DFT results

When N on O's site near the interface of amorphous SiO2 on amorphous InGaZnO4 (3.0 Å into the amorphous InGaZnO4 from interface 1) is calculated with DFT-r2SCAN (remark: one site in one model; a metastable level in HSE06; the glass itself may hold the carrier; the same calculation in HSE06 missed its lab check), the (0/-1) charge transition level above the VBM of amorphous InGaZnO4 is 1.04 eV.
We ran TASK on C-on-O substitutional defect near the amorphous Al2O3/amorphous InGaZnO4 heterointerface (1.2 Å into the a-InGaZnO4 from interface 1) (remark: one site in one model; one charge is only metastable; the glass itself may hold the carrier; a nearby site is lower; a lower state of another sort isn't counted; includes a wider rearrangement of the stack; an unsure charge correction; the same calculation in HSE06 missed its lab check) and found that its (+5/+4) charge transition level above the VBM of amorphous InGaZnO4 is -0.44 eV.
When Ga-on-Hf substitutional defect near the amorphous HfO2/amorphous InGaZnO4 heterointerface (at a depth of 2.0 Å in amorphous HfO2 from interface 2, 6-fold coordinated by O) is calculated with TASK (remark: one site in one model; the glass itself may hold the carrier; involves a charge at which the stack's own anions bond to each other; not converged with the cell's size; the same calculation in HSE06 missed its lab check), the (+1/-1) charge transition level above the VBM of amorphous InGaZnO4 is 0.38 eV.